According to r2SCAN+rVV10, Cs$_{2}$TlMnBr$_{3}$Cl$_{3}$ (No. 139) has a formation energy of -1.62 eV atom⁻¹.
At the r2SCAN level, HfWO$_{4}$ (No. 14) shows a formation energy of -2.93 eV atom⁻¹.
At the r2SCAN level, BaHfSnTe5 (Pmc2_1, orthorhombic) shows a formation energy of -0.90 eV atom⁻¹.
According to HSE06, Mg4NiMn3O8 (C222) has a formation energy of -2.27 eV atom⁻¹.
At the r2SCAN level, K8Pb2O7(O2) (P1) shows a formation energy of -1.32 eV atom⁻¹.
At the r2SCAN level, Ru$_{2}$SiO$_{6}$ (No. 4) shows a formation energy of -1.75 eV atom⁻¹.
At the r2SCAN+rVV10 level, Cu$_{3}$PdSbSe$_{5}$ (No. 2) shows a formation energy of -0.23 eV atom⁻¹.
At the r2SCAN level, SrCu$_{3}$ (No. 166) shows a formation energy of -0.06 eV atom⁻¹.
In the lab, MgSiO3 (Pnma) shows a formation enthalpy of -1457 kJ/mol (Mg-perovskite, 298 K). According to r2SCAN, magnesium metasilicate (No. 62) has a formation energy of -2.80 eV atom⁻¹.
According to r2SCAN, GdIrO3 (Pnma) has a formation energy of -2.16 eV atom⁻¹.
According to r2SCAN, PdSc$_{2}$O$_{4}$ (No. 60) has a formation energy of -2.77 eV atom⁻¹.
According to r2SCAN+U, MnHf$_{3}$Mo$_{8}$O$_{32}$ (No. 166) has a formation energy of -2.25 eV atom⁻¹.